Compound; Symmetry; Case; Theory; Result
magnesium aluminum oxide (Mg5Al6O14); #2; temperature: 300; Boltzmann equation in r2SCAN; "mean width of the phonons, as a share of their frequency, at 300 K by the Boltzmann equation in r2SCAN 0.93 %; share of the lattice thermal conductivity that is tunnelling between modes at 300 K by the Boltzmann equation in r2SCAN 7.27 %"
MgBeMn2Al4Mo3O16; P3m1; temperature: 300; Boltzmann equation in r2SCAN; "mean width of the phonons, as a share of their frequency, at 300 K by the Boltzmann equation in r2SCAN 1.00 %; share of the lattice thermal conductivity that is tunnelling between modes at 300 K by the Boltzmann equation in r2SCAN 3.89 %"
cesium lanthanum rhenium nitride (Cs2LaReN4); #4; temperature: 300; Boltzmann equation in r2SCAN; mean width of the phonons, as a share of their frequency, at 300 K by the Boltzmann equation in r2SCAN 8.92 %
Mn2BPN4; #82; temperature: 300; Boltzmann equation in r2SCAN; "mean width of the phonons, as a share of their frequency, at 300 K by the Boltzmann equation in r2SCAN 0.66 %; share of the lattice thermal conductivity that is tunnelling between modes at 300 K by the Boltzmann equation in r2SCAN 0.33 %"
Ni5Al6O14; Pmma; temperature: 300; Boltzmann equation in r2SCAN; "mean width of the phonons, as a share of their frequency, at 300 K by the Boltzmann equation in r2SCAN 0.98 %; share of the lattice thermal conductivity that is tunnelling between modes at 300 K by the Boltzmann equation in r2SCAN 4.89 %"
stannite Ag2CdGeSe4; -; temperature: 300; Boltzmann equation in r2SCAN; mean width of the phonons, as a share of their frequency, at 300 K by the Boltzmann equation in r2SCAN 8.56 %
TlCuS; P4/nmm; temperature: 300; Boltzmann equation in r2SCAN+rVV10; mean width of the phonons, as a share of their frequency, at 300 K by the Boltzmann equation in r2SCAN 20.07 %
zinc cobalt sulfide (Zn3CoS4); #121; temperature: 300; Boltzmann equation in r2SCAN; "mean width of the phonons, as a share of their frequency, at 300 K by the Boltzmann equation in r2SCAN 1.66 %; share of the lattice thermal conductivity that is tunnelling between modes at 300 K by the Boltzmann equation in r2SCAN 0.54 %"
Zn2AuInSn2Te8; #12; -; Boltzmann equation in r2SCAN+rVV10; mean width of the phonons, as a share of their frequency, at 300 K by the Boltzmann equation in r2SCAN 11.77 %
In14O15; Cm; temperature: 300; Boltzmann equation in r2SCAN; mean width of the phonons, as a share of their frequency, at 300 K by the Boltzmann equation in r2SCAN 8.51 %
gold indium sulfide (AuIn5S8); #216; temperature: 300; Boltzmann equation in r2SCAN; mean width of the phonons, as a share of their frequency, at 300 K by the Boltzmann equation in r2SCAN 11.98 %
delafossite CuGaO2; -; temperature: 300; Boltzmann equation in r2SCAN; "mean width of the phonons, as a share of their frequency, at 300 K by the Boltzmann equation in r2SCAN 1.71 %; share of the lattice thermal conductivity that is tunnelling between modes at 300 K by the Boltzmann equation in r2SCAN 0.48 %"
Ag5Mn4Ga5CrTe15; #8; temperature: 300; Boltzmann equation in r2SCAN; mean width of the phonons, as a share of their frequency, at 300 K by the Boltzmann equation in r2SCAN 2.55 %
delafossite YCuO2; #166; temperature: 300; Boltzmann equation in r2SCAN; "mean width of the phonons, as a share of their frequency, at 300 K by the Boltzmann equation in r2SCAN 1.78 %; share of the lattice thermal conductivity that is tunnelling between modes at 300 K by the Boltzmann equation in r2SCAN 0.51 %"
zirconium molybdenum carbide (ZrMoC2); #160; temperature: 300; Boltzmann equation in r2SCAN; "mean width of the phonons, as a share of their frequency, at 300 K by the Boltzmann equation in r2SCAN 0.20 %; share of the lattice thermal conductivity that is tunnelling between modes at 300 K by the Boltzmann equation in r2SCAN 0.00 %"
AgZnAuSiTe4; #82; temperature: 300; Boltzmann equation in r2SCAN; mean width of the phonons, as a share of their frequency, at 300 K by the Boltzmann equation in r2SCAN 8.25 %
CsNa3Ga4Sb16; Pm; -; Boltzmann equation in r2SCAN+rVV10; mean width of the phonons, as a share of their frequency, at 300 K by the Boltzmann equation in r2SCAN 10.90 %